When Sb on C's site in Si2CN4 (Aea2) is calculated with r²SCAN, the nearest-neighbour Sb–N distance, charge state +1 is 1.87 Å, the off-centre displacement of the Sb atom at charge +1 is 0.98 Å, the nearest-neighbour Sb–N distance, charge state 0 is 1.88 Å, the off-centre displacement of the Sb atom at charge 0 is 0.94 Å, the nearest-neighbour Sb–N distance, charge state -1 is 1.92 Å and the off-centre displacement of the Sb atom at charge -1 is 0.96 Å.